Simulation summary

Task: estimate the r2SCAN result for hexagonal SrGa2O4 (P63, No. 173).
Answer: formation energy -2.44 eV per atom

Q: What does r2SCAN give for Tb5AgTl4 (P4/mmm)?
A: The formation energy is -0.45 eV per atom.

Task: estimate the r2SCAN result for orthorhombic Ti4V3Mn5 (Amm2, No. 38).
Answer: formation energy -0.14 eV per atom

Task: estimate the PBEsol result for half-Heusler MgCuSn.
Answer: formation energy -0.19 eV per atom

Q: What does r²SCAN+rVV10 give for cubic Tl4MgCl6 (Im-3m, No. 229)?
A: The formation energy is -1.41 eV per atom.

Q: What does r2SCAN give for orthorhombic Sc3Ir (Pnma, No. 62)?
A: The formation energy is -0.67 eV per atom.

Task: estimate the r²SCAN+U result for orthorhombic ScVO3 (Ibca, No. 73).
Answer: formation energy -3.22 eV per atom

Q: What does r²SCAN+rVV10 give for rhombohedral HgGa4As4S (R3m, No. 160)?
A: The formation energy is -0.41 eV per atom.

Q: What does r²SCAN+U give for popovite (Cu5O2(AsO4)2)?
A: The formation energy is -1.08 eV per atom.

Task: estimate the r²SCAN+rVV10 result for monoclinic KInO (C2/m, No. 12).
Answer: formation energy -1.29 eV per atom

Q: What does r²SCAN+U give for rhombohedral Na2MnTeO6 (R3, No. 146)?
A: The formation energy is -1.76 eV per atom.

Task: estimate the rev-vdW-DF2 result for orthorhombic ZrGeTe4 (Cmc21, No. 36).
Answer: formation energy -0.52 eV per atom